Calculated properties

1. dissociation of adsorbed Si2H6 into adsorbed SiH3SiH2 and H on CO-precovered Co/Si-terminated CoSi(100) (3.4 CO/nm²), supercell area of 1.17 nm²: RPBE//rev-vdW-DF2 (remark: no saddle was found on the path; the clean surface's value is doubtful) energy of the proposed path's top less that on the clean surface, both relative to the gas -0.15 eV